MACE-MPA-0 (machine-learned potential) predicts that hexagonal HfCuGa (P6̄2m, #189) has a Voigt–Reuss–Hill shear modulus of 56.59 GPa, an aggregate Young's modulus Y (VRH) of 147.4 GPa, a single-crystal elastic constant C11 of 188.1 GPa, a single-crystal elastic constant C12 of 72.69 GPa, a single-crystal elastic constant C13 of 107.2 GPa and a single-crystal elastic constant C33 of 167.1 GPa.
GGA-PBEsol gives hexagonal Mn₄HgGaC₂ (P6̄m2, #187) (non-spin-polarized) a cell length a of 2.905 Å, a unit-cell edge length c of 12.36 Å, a crystal density of 9.451 g/cm³ and an average nearest-neighbour interatomic distance of 2.120 Å.
PET-OMat-S (machine-learned potential) predicts that Ti2Mn2VNiAl2 (P-4m2) (remark: doubtful: it relaxed to a cell whose proportions differ from the given one's by over 8%) has a B0 of 120 GPa.
SevenNet-0 (machine-learned potential) gives BaNbP2O8 (P-3m1) a Voigt–Reuss–Hill shear modulus of 17.22 GPa, an aggregate Young's modulus Y (VRH) of 47.37 GPa, a single-crystal elastic constant C11 of 107.5 GPa, a single-crystal elastic constant C12 of 77.43 GPa, a single-crystal elastic constant C13 of 41.78 GPa and a single-crystal elastic constant C33 of 69.77 GPa.
HSE06 hybrid DFT predicts that orthorhombic Y₃Co₃Ge (Cmcm, #63) (remark: doubtful: it relaxed to a cell whose proportions differ from the given one's by over 8%) has an average volume per atom of 18.3 A^3/atom.
optPBE-vdW gives tetragonal PbSnSeTe (P4mm, #99) (+1.5% axial strain in the [001] direction) a calculated energy band gap of 0.15 eV.
r2SCAN meta-GGA predicts that tetragonal K₃Tl₂AuO₂Te (P4̄m2, #115) has an average volume per atom of 29.1 A^3/atom.
HSEsol predicts that tetragonal Mn₂Zr₂CSi₂ (I4/mmm, #139) (remark: doubtful: the run may have ended in a false, metastable or unconverged electronic or spin state) has a net magnetization of 0.45 μ_B/atom.